Task: estimate the DFT-r2SCAN result for CaAg2ZnGa (space group Imm2).
Answer: NN Ag–Zn separation 2.54 Å, NN Zn–Ga separation 2.60 Å and NN Ca–Ag separation 3.23 Å

Q: What does DFT-r2SCAN give for HfScN2 (space group P4/mmm)?
A: The λ_dip (reflectance) is 470 nm and the reflectivity at the dip is 1 %.

Task: estimate the r²SCAN shifted to the HSE06 gap result for Li2PbSnSeS3 (space group Cm).
Answer: n(0) 2.57, high-frequency relative permittivity 6.63, refractive index at a wavelength of 589 nm 2.83, static electronic birefringence 0.074, birefringence Δn at 589 nm 0.127 and Abbe coefficient 6.9

Q: What does r²SCAN+rVV10 give for PuCuBaTe3 (space group Cmcm)?
A: The NN Cu–Te separation is 2.63 Å, the NN Pu–Te separation is 3.07 Å and the NN Ba–Te separation is 3.46 Å.

Q: What does DFT-r2SCAN give for AuAg2Y3 (space group P4/mmm)?
A: The shear modulus G is 31.7 GPa, the modulus of elasticity is 83.8 GPa, the Poisson's coefficient ν is 0.32, the crystallographic density Dx is 7.99 g/cm3, the incompressibility K is 79.4 GPa and the AU is 0.06.

Q: What does DFT-r2SCAN give for Ga4Ir3MnCa2 (space group P-4m2)?
A: The orbital-resolved DOS at EF for Ca 3d (eV⁻¹ per Ca atom) is 0.27, the orbital-resolved DOS at EF for Mn 3d (eV⁻¹ per Mn atom) is 0.55, the orbital-resolved DOS at EF for Ir 5d (eV⁻¹ per Ir atom) is 0.45, the orbital-resolved DOS at EF for Ga 4s (eV⁻¹ per Ga atom) is 0.061 and the orbital-resolved DOS at EF for Ga 4p (eV⁻¹ per Ga atom) is 0.37.

Task: estimate the r²SCAN+rVV10 shifted to the HSE06 gap result for RbH2Cl (space group Pmmn).
Answer: E_onset (direct absorption, α = 1/μm) 6.92 eV, calculated E_onset − Eg 0.08 eV, E_onset (direct absorption, α = 10/μm) 7.08 eV, direct-transition absorption coefficient α(589 nm) 0.00 per μm and limiting efficiency of a 0.5-micrometre-thick solar cell based on the direct absorption spectrum 0.0 %

Task: estimate the DFT-HSE06 result for low-temperature Cu7PS6.
Answer: calculated smallest direct gap 1.91 eV and calculated band gap including spin-orbit coupling 1.87 eV